DFT results

## Ga₂Au₅Ca in Immm
PBEsol results
heat of formation: -0.38 eV atom⁻¹

## IrNbSr in P4/nmm
r²SCAN results
density of states within about 0.4 eV of the Fermi energy: 0.769 states/eV per atom

## ZnAu₂Hf(110) surface in Fm3̄m, 9.2 Å film
PBEsol results
workfunction: 4.67 eV

## NaO (disodium peroxide) in Cmce, neutral Na vacancy (V(Na)), 32-atom cell
DD-PBE0 results
calculated largest energy gap near the Fermi level: 4.332 eV
calculated HOMO-LUMO gap: 1.713 eV
total spin magnetic moment of the cell: 1 Bohr magnetons
maximum local spin moment: 0.231 Bohr magnetons

## W₄TaS₈Se₂ in P1, P at the Se position (P(Se)) (site 2 of 2), 1 in 4
r²SCAN+D3(BJ) results
remark: doubtful: the average over energy may be far from the value at the Fermi level itself, and can even change the other way
density of states within about 0.4 eV of the Fermi energy: 0.280 states/eV per atom

## GeSi₃(110) surface in I4̄2d, 11.6 Å film, hydrogen-capped
HSE06 results
calculated minimum direct energy gap: 1.547 eV

## In₂Hf(001) surface in I4₁/amd, 20.1 Å film
HSE06 results
density of states within about 0.2 eV of the Fermi energy: 0.293 states/eV per atom

## Nb2WSi6 in C222, neutral Nb-on-W antisite, 36-atom cell, from the pure elements
PBEsol results
ΔE_f: -0.77 eV